## ScRhP (Pnma)
PBE results
density ρ: 6.49 g/cm³
energy above the convex hull of competing phases: -145 meV per atom
cohesive energy (E_coh): 5.75 eV per atom
density of states at the Fermi level: 0.70 per eV per atom

## triclinic MoVKO₆ (P1̄, No. 2)
r²SCAN+rVV10 results
density ρ: 3.64 g/cm³
energy above the convex hull of competing phases: 64 meV per atom
cohesive energy (E_coh): 5.53 eV per atom

## tetragonal In₂Co₄NbTa (P4/mmm, No. 123)
r2SCAN results
density ρ: 10.65 g/cm³
energy above the convex hull of competing phases: -1 meV per atom
cohesive energy (E_coh): 4.90 eV per atom
density of states at the Fermi level: 0.20 per eV per atom

## double perovskite Ti₂MnCaO₆ (P4₂mc, No. 105)
r²SCAN+U results
density ρ: 4.41 g/cm³
energy above the convex hull of competing phases: 14 meV per atom

## RbCu2VS4 (Ama2)
r²SCAN+rVV10 results
density ρ: 3.67 g/cm³
energy above the convex hull of competing phases: -20 meV per atom
cohesive energy (E_coh): 4.27 eV per atom

## tetragonal TiCl₂ (P4₂/mnm, No. 136)
r²SCAN+U+rVV10 results
density ρ: 2.88 g/cm³
experimental value: TiCl2 (C6, P-3m1): density = 3.13 g/cm³

## cubic HgAgRbF₆ (F4̄3m, No. 216)
r2SCAN results
density ρ: 5.28 g/cm³
energy above the convex hull of competing phases: 81 meV per atom
cohesive energy (E_coh): 2.78 eV per atom
density of states at the Fermi level: 0.25 per eV per atom

## Sr2V3O8(OH) (P21/m)
r²SCAN+U results
density ρ: 4.15 g/cm³
energy above the convex hull of competing phases: -27 meV per atom

## orthorhombic ZnAuTb (Pnma, No. 62)
PBE results
density ρ: 11.21 g/cm³
energy above the convex hull of competing phases: -28 meV per atom
density of states at the Fermi level: 0.57 per eV per atom

## tetragonal AgBF₄ (I4₁/a, No. 88)
PBE results
density ρ: 4.06 g/cm³
energy above the convex hull of competing phases: 5 meV per atom
cohesive energy (E_coh): 4.52 eV per atom

## orthorhombic SnPtSr (Pnma, No. 62)
PBE results
density ρ: 8.91 g/cm³
energy above the convex hull of competing phases: -99 meV per atom
cohesive energy (E_coh): 4.29 eV per atom
density of states at the Fermi level: 0.419 per eV per atom

## tetragonal Al₂BaTe₄ (I422, No. 97)
r²SCAN+rVV10 results
density ρ: 4.74 g/cm³
energy above the convex hull of competing phases: 9 meV per atom
cohesive energy (E_coh): 3.87 eV per atom

## HgPd4Te3 (Imm2)
r2SCAN results
density ρ: 9.87 g/cm³
energy above the convex hull of competing phases: 26 meV per atom
cohesive energy (E_coh): 3.29 eV per atom
density of states at the Fermi level: 0.54 per eV per atom

## hexagonal Zn₃PrAs₃ (P6₃/mmc, No. 194)
PBE results
density ρ: 5.85 g/cm³
energy above the convex hull of competing phases: -8 meV per atom
density of states at the Fermi level: 0.03 per eV per atom

## tetragonal Sn₂AlTi₅ (I4/mcm, No. 140)
r2SCAN results
density ρ: 5.78 g/cm³
energy above the convex hull of competing phases: -13 meV per atom
cohesive energy (E_coh): 4.60 eV per atom
density of states at the Fermi level: 0.87 per eV per atom

## monoclinic MnVB₈ (C2/m, No. 12)
r2SCAN results
density ρ: 4.27 g/cm³
cohesive energy (E_coh): 6.03 eV per atom
density of states at the Fermi level: 0.16 per eV per atom

## orthorhombic AgK₂As (Cmcm, No. 63)
r2SCAN results
density ρ: 3.65 g/cm³
energy above the convex hull of competing phases: -38 meV per atom
cohesive energy (E_coh): 2.36 eV per atom

## tetragonal Tc₂NdSi₂ (I4/mmm, No. 139), treated as non-magnetic
r2SCAN results
density ρ: 7.39 g/cm³
density of states at the Fermi level: 0.935 per eV per atom

## rhombohedral Al₆Pt₅Lu₃ (R3̄m, No. 166)
r2SCAN results
density ρ: 10.47 g/cm³
energy above the convex hull of competing phases: 129 meV per atom
cohesive energy (E_coh): 5.56 eV per atom
density of states at the Fermi level: 0.47 per eV per atom

## TlAgF4 (I4/mcm)
r2SCAN results
density ρ: 7.57 g/cm³
cohesive energy (E_coh): 3.14 eV per atom
density of states at the Fermi level: 0.13 per eV per atom

## chalcopyrite CuBSe₂
r2SCAN results
density ρ: 5.71 g/cm³
cohesive energy (E_coh): 3.97 eV per atom

## NiO(OH) (Pmn21)
r2SCAN results
density ρ: 5.25 g/cm³
cohesive energy (E_coh): 4.24 eV per atom
density of states at the Fermi level: 0.19 per eV per atom
experimental value: NiO(OH) (β): density = 4.62 g/cm³ (powder, X-ray diffraction)

## orthorhombic Bi₂ZnSr₂ (Ibam, No. 72)
PBE results
density ρ: 6.36 g/cm³
energy above the convex hull of competing phases: -15 meV per atom
cohesive energy (E_coh): 2.58 eV per atom
density of states at the Fermi level: 0.076 per eV per atom

## tetragonal HfYAs (I4/mmm, No. 139)
r2SCAN results
density ρ: 8.66 g/cm³
cohesive energy (E_coh): 5.48 eV per atom